At the r²SCAN+rVV10 level, Pr$_2$BeSb$_4$ (praseodymium beryllium antimonide) (space group P$\bar{4}$m2, #115) shows a formation energy of -0.84 eV/atom.